Calculated properties

SiAsTe3 (R-3) | r²SCAN+rVV10 | bulk modulus 28 GPa
NaSr2AlP3 (C2/m, no. 12), (20-1) slab | DFT-r2SCAN | surface energy per unit area 0.71 J/m²
Bi2ZnO5 (Pbca, no. 61) | DFT-HSE06 | theoretical lowest direct bandgap 1.40 eV
Sc2CuS (R-3m, no. 166) | derived from VASP (r²SCAN) and from the RPA on formation and cohesion (on r²SCAN's orbitals) | RPA formation energy minus that of the density functional 0.035 eV atom⁻¹